First-principles data

According to HSE06 hybrid DFT, V_O + H near the interface of a-Al₂O₃ on a-InGa₃Zn₂O₈ (1.2 Å into the amorphous Al2O3 from interface 1) (remark: one site in one model) has a net spin magnetic moment in charge state -1 of 0.00 μB, a minimum bond length at the H atom (H–Al bond), charge state -1 of 1.565 angstrom and a q_IAO(H), charge state -1 of -0.26 e.
At the HSE06 hybrid DFT level, V_N near the interfaces of SiO₂ on polar-terminated GaN (1.3 Å into the GaN from interface 1, the Ga face, (0001), of GaN against SiO2, at a site bonded to 4 Ga) (remark: one site in one model; the defect moves or rebonds away from this site) shows a net spin magnetic moment in charge state +3 of 0.00 μB and a shortest Ga-Ga distance across the vacancy in charge state +3 of 3.10 angstrom.
At the HSE06 hybrid DFT level, a C dangling bond (backed by three Si, a C adatom over a second-layer C) near the interface of nitrided SiO2 on the polar faces of 4H-SiC (0.4 Å into the amorphous SiO2 from interface 1, the Si face, (0001), of 4H-SiC against nitrided SiO2) (remark: one site in one model) shows a net spin magnetic moment in charge state -1 of 0.00 μB, a minimum bond length at the C atom (C–Si bond), charge state -1 of 2.003 angstrom and a q_IAO(C), charge state -1 of -0.94 e.
According to HSE06 hybrid DFT, Si on S's site in free-standing monolayer 2H-WS2 (remark: such sites, shapes and spins missed their lab check) has a N_↑ − N_↓ (q = +1) of 3 μB, a distance from Si to the nearest W atom, charge state q = +1 of 2.52 angstrom, a Bader partial charge on the Si atom, cell charge +1 of 0.20 e, a distance from Si to the nearest W atom, charge state q = 0 of 2.37 angstrom, a Bader partial charge on the Si atom, cell charge 0 of 0.41 e and a N_↑ − N_↓ (q = -1) of 1 μB.
According to HSE06-D3(BJ) on r2SCAN+rVV10 geometries, a single Cl atom on a pristine freestanding h-BN monolayer (where it lands) has a total spin magnetic moment of 1 μB and a computed gap between the highest occupied and lowest unoccupied states at Γ for a sheet supercell of 72 atoms of 1.72 eV.
According to HSE06 hybrid DFT, an adatom of Se on free-standing monolayer 2H-WSe2 (remark: such sites, shapes and spins missed their lab check) has a N_↑ − N_↓ (q = 0) of 0.0 μB and a N_↑ − N_↓ (q = -1) of 1 μB.
According to HSE06 hybrid DFT, an O vacancy with added N near the interface of amorphous Al2O3 on amorphous InGaZnO4 (2.4 Å into the amorphous InGaZnO4 from interface 1) (remark: one site in one model; its depth differs with its charge) has a net spin magnetic moment in charge state +3 of 2 μB, a minimum bond length at the N atom (N–O bond), charge state +3 of 1.238 angstrom, a q_IAO(N), charge state +3 of -0.26 e and a Hirshfeld spin moment of the N atom carrying the most spin, charge state +3 of 1.10 μB.
According to HSE06 hybrid DFT, Zn_Ga in free-standing monolayer GaTe (remark: such sites, shapes and spins missed their lab check) has a N_↑ − N_↓ (q = +1) of 0.0 μB, a distance from Zn to the nearest Te atom, charge state q = +1 of 2.54 angstrom, a Bader partial charge on the Zn atom, cell charge +1 of 0.59 e, a N_↑ − N_↓ (q = 0) of 1 μB, a distance from Zn to the nearest Ga atom, charge state q = 0 of 2.61 angstrom and a Bader partial charge on the Zn atom, cell charge 0 of 0.47 e.
According to HSE06 hybrid DFT, missing O atom with F added, near the boundary of amorphous SiO₂ on amorphous InGaZnO₄ (model 2) (3.4 Å into the amorphous InGaZnO4 from interface 2) (remark: one site in one model) has a net spin magnetic moment in charge state +1 of 0.00 μB, a minimum bond length at the F atom (F–Ga bond), charge state +1 of 2.119 angstrom and a q_IAO(F), charge state +1 of -0.57 e.
According to HSE06 hybrid DFT, a Si dangling bond (backed by three N) with added OH near the interface of Si3N4 on the polar faces of GaN (1.0 Å into the amorphous Si3N4 from interface 2, the N face, (000-1), of GaN against Si3N4) (remark: one site in one model) has a net spin magnetic moment in charge state 0 of 0.00 μB.
At the HSE06 hybrid DFT level, DB_As (back bonds to two Ga) near the interface between Al₂O₃ and (001)-oriented GaAs with As termination (0.7 Å into the GaAs from interface 1, the upper As-terminated (001) face of GaAs against Al2O3) (remark: one site in one model) shows a net spin magnetic moment in charge state -1 of 0.00 μB, a minimum bond length at the As atom (As–Ga bond), charge state -1 of 2.434 angstrom and a q_IAO(As), charge state -1 of -0.34 e.
According to HSE06 hybrid DFT, the Si dangling bond with one Ge, one O and one Si neighbour near the interface of HfO₂/SiO₂ on (001)-oriented Si₀.₅Ge₀.₅ strained to Si (0.4 Å into the Si0.5Ge0.5 from interface 4, the lower (001) face of Si0.5Ge0.5 against SiO2) (remark: one site in one model) has a net spin magnetic moment in charge state +1 of 0.00 μB, a minimum bond length at the Si atom (Si–O bond), charge state +1 of 1.599 angstrom and a q_IAO(Si), charge state +1 of 0.84 e.
At the HSE06 hybrid DFT level, substitutional defect H_Te in an unsupported 2H-MoTe₂ sheet one monolayer thick (remark: such sites, shapes and spins missed their lab check) shows a N_↑ − N_↓ (q = +1) of 0.0 μB, a distance from H to the nearest Mo atom, charge state q = +1 of 2.05 angstrom, a Bader partial charge on the H atom, cell charge +1 of -0.45 e, a N_↑ − N_↓ (q = 0) of 1 μB, a distance from H to the nearest Mo atom, charge state q = 0 of 1.90 angstrom and a Bader partial charge on the H atom, cell charge 0 of -0.42 e.
At the HSE06 hybrid DFT level, O interstitial defect near the interface between SiO₂ and the underlying Si₃N₄ (5.5 Å into the amorphous SiO2 from interface 1, bonded to 2 Si at charge 0, bonded to 2 Si at charge -2) (remark: one site in one model; its depth differs with its charge) shows a net spin magnetic moment in charge state -2 of 0.00 μB, a minimum bond length at the O atom (O–Si bond), charge state -2 of 1.585 angstrom and a q_IAO(O), charge state -2 of -0.93 e.
At the HSE06 hybrid DFT level, a Si dangling bond (backed by three Si, a model of the Pb1 centre) with added H near the interface of model 3 of the SiO₂/Si(001) interface (1.1 Å into the Si from interface 1) (remark: one site in one model) shows a net spin magnetic moment in charge state 0 of 0.00 μB.
At the HSE06 hybrid DFT level, an N dangling bond (backed by three Ga) with O in place of the N near the interface of Al2O3 on GaN(0001) (1.3 Å into the GaN from interface 2, the N face, (000-1), of GaN against Al2O3) (remark: one site in one model) shows a net spin magnetic moment in charge state 0 of 0.00 μB, a minimum bond length at the O atom (O–Ga bond), charge state 0 of 1.908 angstrom and a q_IAO(O), charge state 0 of -0.74 e.
According to HSE06 hybrid DFT, a Si vacancy near the interface of coherently strained Si₀.₅Ge₀.₅ on a Si(001) substrate (0.7 Å into the Si0.5Ge0.5 from interface 1, at a site bonded to 2 Ge + 2 Si) (remark: one site in one model) has a net spin magnetic moment in charge state 0 of 0.00 μB and a shortest Si-Si distance across the vacancy in charge state 0 of 2.82 angstrom.
According to HSE06 hybrid DFT, vanadium on Mo's site in free-standing monolayer MoS2 (2H) under 2% biaxial compression (remark: such sites, shapes and spins missed their lab check) has a N_↑ − N_↓ (q = -1) of 0.0 μB, a distance from V to the nearest S atom, charge state q = -1 of 2.32 angstrom and a Bader partial charge on the V atom, cell charge -1 of 1.44 e.
At the HSE06 hybrid DFT level, interstitial Se inside the layer in free-standing monolayer MoSSe (Janus 2H) (remark: the same atoms are lower as another defect; may be a broken-symmetry spin state; such sites, shapes and spins missed their lab check) shows a N_↑ − N_↓ (q = -1) of 1 μB.
At the HSE06 hybrid DFT level, substitutional H on the N site (H_N) in freestanding monolayer h-BN (remark: such sites, shapes and spins missed their lab check) shows a N_↑ − N_↓ (q = +2) of 0.0 μB, a distance from H to the nearest B atom, charge state q = +2 of 1.49 angstrom, a Bader partial charge on the H atom, cell charge +2 of -0.56 e, a N_↑ − N_↓ (q = +1) of 1 μB, a distance from H to the nearest B atom, charge state q = +1 of 1.22 angstrom and a Bader partial charge on the H atom, cell charge +1 of -0.62 e.
At the HSE06 hybrid DFT level, a Si dangling bond (backed by two Si and one O) near the interface of Hf0.5Zr0.5O2/SiO2 on Si(001) (0.5 Å into the Si from interface 4, the lower (001) face of Si against SiO2) (remark: one site in one model) shows a net spin magnetic moment in charge state 0 of 1 μB, a minimum bond length at the Si atom (Si–O bond), charge state 0 of 1.639 angstrom, a q_IAO(Si), charge state 0 of 0.53 e and a Hirshfeld spin moment of the Si atom carrying the most spin, charge state 0 of 0.59 μB.
At the HSE06 hybrid DFT level, V_O + N near the interface of a-Al₂O₃ on a-InGaZn₄O₇ (0.7 Å into the amorphous Al2O3 from interface 1) (remark: one site in one model) shows a net spin magnetic moment in charge state +1 of 0.00 μB, a minimum bond length at the N atom (N–O bond), charge state +1 of 1.571 angstrom and a q_IAO(N), charge state +1 of -0.73 e.
At the HSE06 hybrid DFT level, interstitial hydrogen near the interfaces of a HfO₂/SiO₂ bilayer dielectric on Si(110) (5.2 Å into the amorphous HfO2 from interface 3, the second interface of SiO2 with HfO2, bonded to 1 O at charge +1, bonded to 2 Hf at charge -1) (remark: one site in one model) shows a net spin magnetic moment in charge state +1 of 0.00 μB, a minimum bond length at the H atom (H–O bond), charge state +1 of 0.968 angstrom and a q_IAO(H), charge state +1 of 0.39 e.
According to HSE06 hybrid DFT, a Ga dangling bond (backed by three N) near the interface of HfO2 on GaN(0001) (0.7 Å into the GaN from interface 1, the Ga face, (0001), of GaN against HfO2) (remark: one site in one model) has a net spin magnetic moment in charge state -1 of 0.00 μB, a minimum bond length at the Ga atom (Ga–N bond), charge state -1 of 2.189 angstrom and a q_IAO(Ga), charge state -1 of 0.25 e.
According to HSE06 hybrid DFT, a Si dangling bond (backed by three Si, a model of the Pb1 centre) near the interface of Si(001)/Si₄O₅N₂ system (1.1 Å into the Si from interface 2) (remark: one site in one model) has a net spin magnetic moment in charge state -1 of 0.00 μB, a distance from the Si atom to its nearest bonded neighbour, Si, charge state -1 of 2.319 angstrom and a q_IAO(Si), charge state -1 of -0.35 e.
At the HSE06 hybrid DFT level, a Ge dangling bond (backed by two Ge and one Si) with added H near the interface of SiO2 on relaxed Si0.25Ge0.75(001) (0.5 Å into the Si0.25Ge0.75 from interface 2) (remark: one site in one model) shows a net spin magnetic moment in charge state 0 of 0.00 μB.
At the HSE06 hybrid DFT level, Sb adatom on freestanding monolayer 1T-SnSe₂ (remark: such sites, shapes and spins missed their lab check) shows a N_↑ − N_↓ (q = +2) of 1 μB, a distance from Sb to the nearest Se atom, charge state q = +2 of 2.59 angstrom, a perpendicular height of the Sb atom above the sheet's outermost atomic plane for q = +2 of 1.58 angstrom, a Bader partial charge on the Sb atom, cell charge +2 of 1.05 e, a N_↑ − N_↓ (q = +1) of 0.0 μB and a distance from Sb to the nearest Se atom, charge state q = +1 of 2.74 angstrom.
At the HSE06 hybrid DFT level, a Si dangling bond (backed by two O and one Ge) with P in place of the Si near the interface of SiO2 on Ge(001) (1.1 Å into the amorphous SiO2 from interface 2) (remark: one site in one model) shows a net spin magnetic moment in charge state 0 of 0.00 μB, a minimum bond length at the P atom (P–O bond), charge state 0 of 1.61 angstrom and a q_IAO(P), charge state 0 of 0.91 e.
According to HSE06 hybrid DFT, interstitial H near the interface of amorphous Hf0.5Zr0.5O2 on amorphous SiO2 (0.1 Å into the amorphous Hf0.5Zr0.5O2 from interface 1, bonded to 1 O at charge +1, bonded to 1 Hf at charge -1) (remark: one site in one model) has a net spin magnetic moment in charge state -1 of 0.00 μB, a minimum bond length at the H atom (H–Hf bond), charge state -1 of 1.804 angstrom and a q_IAO(H), charge state -1 of -0.27 e.
At the r2SCAN+rVV10 level, one H2 molecule on free-standing pristine graphene (in its physisorption well) shows a total spin magnetic moment of 0.00 μB.
According to HSE06 hybrid DFT, interstitial H near the interface of amorphous HfO2 on amorphous InGaZn4O7 (5.8 Å into the amorphous HfO2 from interface 2, bonded to 1 O at charge +1, bonded to 2 Hf at charge -1) (remark: one site in one model; its depth differs with its charge) has a net spin magnetic moment in charge state +1 of 0.00 μB, a minimum bond length at the H atom (H–O bond), charge state +1 of 0.969 angstrom and a q_IAO(H), charge state +1 of 0.38 e.
According to r2SCAN+rVV10, one H2 molecule on free-standing pristine monolayer 1H-MoSe2 (in its physisorption well) has a total spin magnetic moment of 0.00 μB.